formula	case	method	remark	result
Ta(110) (clean surface)	surface Ta atom (bonded to 10 Ta, and to Si of the adsorbate; 0.1 Å above the adsorbate-free surface's top heavy atom) beside the adsorbed product of the step SiH3* → SiH2* + H* (earlier: SiH4 dissociates at its bond to H), surface coverage 0.81 nm⁻²	r2SCAN on r2SCAN+rVV10 geometries	the product may have lower forms	ground-state Bader charge of Ta 0.15 e; QTAIM charge of Ta in the presence of the core hole, including the hole's charge -0.59 e
HfO2 (amorphous, surface OH: 6.7 nm⁻²)	band of the antisymmetric Hf-O stretch of OH bonded to two Hf (the higher in wavenumber of 2 such; one mode per cell) at the reacting site after the step O-HfCl3* + H2O → O-HfCl2(OH)* + HCl (earlier: HfCl4 binds at O-H and loses Cl as HCl), A_cell = 1.2 nm²	PBEsol	not checked against measurements; one small patch, and a learned potential made the glass; the product may have lower forms; less sure, as it couples to atoms that were held	IR band intensity per simulation cell (electric field along the surface normal) 4.7 km/mol
the gas-phase protolysis TiClI3 + HCl → TiCl2I2 + HI	-	CCSD(T)//ωB97X-D3(BJ)	the same calculation in ωB97M-V missed its lab check on transition metals' reaction enthalpies	heat of reaction ΔH at 298 K -2.4 kJ/mol
single F-for-O substitution in an amorphous InGaZnO4 model obtained by cooling at 3 K ps⁻¹	O site, original bond lengths Zn–O 2.02 Å, In–O 2.07 Å, Zn–O 2.10 Å, In–O 2.12 Å, E_F at the CBM, referenced to ½F2 and ½O2	HSE06 (relaxed in HSE06)	a learned potential made the glass; not checked against measurements; one site in one model; includes a lasting rearrangement of the glass	defect formation energy E^f[X^q] for q = +1 -1.09 eV
ordered In0.5Ga0.5As	recoiling As atom, zinc blende with CuAu ordering, recoil atom bonded to 2 Ga and 2 In, 144-atom cell, T = 0 K, recoil along [1 -0.03 0.14], 47° away from the closest nearest-neighbour bond direction, passing 1.8 Å from the Ga atom 4.5 Å ahead, one MD trajectory, recoil energy 11.9 eV	r2SCAN molecular dynamics	-	recoil atom kinetic energy after 7.1 fs 11.16 eV; recoil atom kinetic energy after 9.2 fs 10.69 eV; recoil atom kinetic energy after 13.54 fs 9.52 eV; recoil atom kinetic energy after 18.17 fs 8.19 eV; recoil atom kinetic energy after 28.57 fs 6.07 eV; recoil atom kinetic energy after 40.49 fs 4.78 eV
amorphous SiBCN with 8% H (modelled as Si28B24N54C8H10)	reaction B-N + CH3OH → B-OCH3 + H-N of one molecule with one B-N bond, at one 1.46 Å bond picked for a low transition state, with the attacked B bonded to 2 N and 1 C, and the leaving N to 1 B and 2 Si at angles of 109° and 114° to the bond	r2SCAN+rVV10	the glass is a bond-switching model; this glass's gap and easiest reactions may be those of defects; the attacked bond doesn't fully break	zero-point energy correction to the transition-state energy relative to the free gas and the empty glass -0.04 eV; zero-point contribution to the energy of reaction (referenced to the isolated molecule and pristine glass) 0.07 eV
O-decorated V_N near the interface between Si3N4 and the polar GaN surfaces	3.9 Å from the Si3N4/Ga-face GaN(0001) interface (interface 1), on the GaN side	HSE06	one site in one model	net spin magnetic moment in charge state +1 0.00 μ_B; shortest bond length of the O atom, to Ga, charge state +1 2.016 Å; IAO atomic charge of O for the defect in charge state +1 -0.70 e
Si on Ni's site in amorphous Ni60Nb40	mean over sites	PBEsol on r2SCAN geometries	not checked against measurements; a learned potential made the glass; only 2 sites gave a value; sites were chosen for an easy hop of the host's atom	attractive interaction energy with a neighbouring Ni vacancy (negative if repulsive) 0.04 eV; jump barrier into an adjacent nickel vacancy 0.20 eV